TiAl8C7 (space group R-3m) by DFT (r2SCAN) => volume 11.3 Å³ per atom
MgZrTa2O8 (space group C2/c) by DFT (r2SCAN) => volume 11.5 Å³ per atom